Formula, Symmetry, System, Theory, Remark, Result
4H-silicon carbide, -, "iron on the silicon site (Fe_Si), lowest-energy configuration for each charge state", DFT-r2SCAN, not checked against measurements, "relaxation volume (charge 0) 2.8 Å³; slope of the formation energy with tensile biaxial strain in the (001) plane (charge 0) -47 meV/%; slope of the formation energy with tensile strain under uniaxial stress along [100] (charge 0, minimum over orientations) -31 meV/%; slope of the formation energy with tensile strain under uniaxial stress along [100] (charge 0, maximum over orientations) 6 meV/%"
wurtzite aluminum nitride, P6_3mc, "oxygen–lithium defect pair (O_N–Li_Al), lowest-energy configuration for each charge state", DFT-HSE06, the spin is unsure; not checked against measurements, "relaxation volume (charge +1, Fermi level at the valence band top) 2.8 Å³; relaxation volume (charge +1, Fermi level at the conduction band bottom) 9.8 Å³; slope of the formation energy with tensile biaxial strain in the (001) plane (charge +1, Fermi level at the valence band top) 16 meV/%; slope of the formation energy with tensile strain under uniaxial stress along [100] (charge +1, Fermi level at the valence band top, minimum over orientations) -8 meV/%; slope of the formation energy with tensile strain under uniaxial stress along [100] (charge +1, Fermi level at the valence band top, maximum over orientations) 33 meV/%"